DFT results

gaseous Sb(NH2)2⁺, singlet, cation of: diamidoantimony | ωB97X-D3(BJ) | center–ligand internuclear distance R(Sb–N): 1.926 Å | nitrogen–antimony–nitrogen angle: 97 deg